{"compound": "CdHg2Zn3S6", "space_group": "P3m1", "system": "Bi substituting for Zn (site 1 of 3), 1 in 12", "method": "DFT-r2SCAN", "cell length a [Å]": 4.005, "lattice constant c [Å]": 20.04, "average of the 4 shortest interatomic distances from the doping site [Å]": 2.693, "relative change in mean atomic volume [%]": 2.931}